Simulation summary

With HSE06 on r²SCAN geometries, we obtain for Ce-doped Zn2SnO4 (P4122), 12.5% Ce_Zn, 3.1×10²¹ cm⁻³ (periodic array of neutral dopants, site beside 4 O, at the undoped r2SCAN lattice, no spin-orbit coupling) (remark: not checked against measurements) an EF − EC (undoped host with the same number of electrons in jellium) of 2.056 eV.